DFT results

Task: estimate the LAK + Landauer transport result for O at the Σ9 (114)[1-10] symmetric tilt grain boundary in fcc Ir (dopant on Ir site, 3.19 dopant atoms/nm²) (remark: the same calculation in r2SCAN missed its lab check on pure metals' clean boundaries; a lower structure may exist; may not be converged).
Answer: additional specific resistance due to the solute 0.196 fΩ m², resistance–area product (RA) 0.766 fΩ m², mean electron reflectivity 60.7 % and area-normalised Landauer conductance, G/A 0.7930 ×10¹⁵ S/m²